Computed values

RbMgSb (space group P4/nmm) by DFT (r2SCAN) → hole effective mass m_h* harmonically averaged over directions 0.533 m_e
Fr2PI4Br (space group I4mm) by DFT (r2SCAN) → hole effective mass m_h* harmonically averaged over directions 1.419 m_e, highest zone-center phonon frequency of the computed cell 359.4 cm⁻¹, energy relative to the composition-weighted average of Fr2PBr5 and Fr2PI5 in their I4mm forms 2.055 meV atom⁻¹
Zn3CdO2SeS (space group P1) by DFT (r2SCAN) (remark: doubtful) → hole effective mass m_h* harmonically averaged over directions 0.424 m_e
MgLaAgP2 (space group P3m1) by WC → hole effective mass m_h* harmonically averaged over directions 0.357 m_e
SrPb2O2Cl2 (space group C2/m) by rVV10 (remark: doubtful) → hole effective mass m_h* harmonically averaged over directions 2.905 m_e
BaTiP2O8 (space group P-3m1) by r²SCAN+D3(BJ)-ATM (remark: doubtful) → hole effective mass m_h* harmonically averaged over directions 2.028 m_e
Li3VSe4 (space group P-43m) by DFT-PBEsol → hole effective mass m_h* harmonically averaged over directions 1.452 m_e, Hill-averaged shear modulus G_H 4.17 GPa, Young's modulus (Voigt–Reuss–Hill average) 11.04 GPa, single-crystal elastic constant C11 26.32 GPa, single-crystal elastic constant C12 2.39 GPa
Lu2Sc2S4Br3Cl (space group Fmm2) by optB86b-vdW → hole effective mass m_h* harmonically averaged over directions 0.603 m_e
SnZnSe2 (space group R3m) by vdW-DF2 → hole effective mass m_h* harmonically averaged over directions 0.545 m_e, Hill-averaged shear modulus G_H 9.43 GPa, Young's modulus (Voigt–Reuss–Hill average) 24.44 GPa, single-crystal elastic constant C11 57.29 GPa, single-crystal elastic constant C12 20.03 GPa
CaSn2S3 (space group I4/mmm) by MN15-L (remark: doubtful: the gap is so narrow that the bands may be inverted) → hole effective mass m_h* harmonically averaged over directions 0.081 m_e
Rb4AuBr3 (space group Cmmm) by GAM (remark: doubtful) → hole effective mass m_h* harmonically averaged over directions 2.701 m_e
Al2SiGeTe6 (space group Cm) by TASK → hole effective mass m_h* harmonically averaged over directions 0.356 m_e